Ag2CdSiTe4 in I-42m, no. 121, tellurium-on-silicon antisite defect (Te_Si)
functional: r²SCAN+rVV10 with HSE06 band edges
unpaired electron number in the q = +1 state: 1
unpaired electron number in the q = 0 state: 0.00
unpaired electron number in the q = -1 state: 1

(20-1) Sc5Rh surface in C2/m, no. 12, outermost layer a half layer of Sc, subsurface Sc and Sc
functional: DFT (r2SCAN)
WF: 3.13 eV

(010) Y6Mg5Zn surface in Cmmm, no. 65, outermost layer 2 Mg, subsurface 2 Y
functional: DFT (r2SCAN)
WF: 3.74 eV

As2SeS2 in P21/c, no. 14, selenium self-interstitial (Se_i), in the growth limit that most favours this defect
functional: r²SCAN+rVV10 with HSE06 band edges
remark: further charges may be stable
ΔE_f(q = +2) with the Fermi energy at the VBM: 0.33 eV
ΔE_f(q = 0) with the Fermi energy at the VBM: 0.89 eV
ΔE_f(q = -2) with the Fermi energy at the VBM: 4.69 eV

BaCuSF (barium copper sulfur fluoride) in P4/nmm, no. 129, magnesium substituting for copper (Mg_Cu)
functional: r²SCAN with HSE06 band edges
charge-state transition level (+/−) referenced to the VBM: 2.54 eV
charge-state transition level (+/−) under the CBM: 0.22 eV

corundum (alumina), magnesium–silicon complex (Mg_Al–Si_Al)
functional: hybrid DFT (HSE06)
metastable acceptor ionization energy (0/−): 8.04 eV
metastable charge-state transition level (0/−) under the CBM: 0.07 eV
metastable charge-state transition level (−/2−) referenced to the VBM: 6.68 eV
metastable charge-state transition level (−/2−) under the CBM: 1.43 eV

(001) Y4AsTe2Se surface in P2/m, no. 10, outermost layer a half layer of Te, subsurface 2 Y
functional: r²SCAN+rVV10
WF: 4.54 eV

wurtzite gallium nitride, vacant nitrogen site (Va_N)
functional: DFT (r2SCAN)
remark: at or just beyond a band edge in HSE06
acceptor ionization energy (0/−): 2.61 eV

(112) ordered Hf0.5Ti0.5CuSi2 surface in P4mm, no. 99, outermost layer Si, subsurface TiCu2
functional: DFT (r2SCAN)
WF: 4.65 eV

CuMg2InS4 in I-42m, no. 121, indium-on-magnesium antisite defect (In_Mg)
functional: r²SCAN with HSE06 band edges
remark: further charges may be stable
unpaired electron number in the q = +1 state: 0.00
unpaired electron number in the q = 0 state: 1

InGaZnO4 (IGZO) in P2/m, no. 10, tin–fluorine complex (Sn_In–F_i), compositionally ordered alloy
functional: hybrid DFT (HSE06)
remark: Sn_In–F_i(+1) is lower with its parts further apart; the host may rearrange around Sn_In–F_i(+1); Sn_In–F_i(0) is lower with its parts further apart; Sn_In–F_i can rearrange into a lower defect
charge-state transition level (+/0) referenced to the VBM: 0.48 eV
donor ionization energy (+/0): 2.51 eV

Ag2W2O7 in P-1, N on O's site, site 2i at 0.11 0.14 1.0, in equilibrium with the phases into which the crystal would decompose
functional: r²SCAN with HSE06 band edges
formation energy with the Fermi level at midgap: 4.23 eV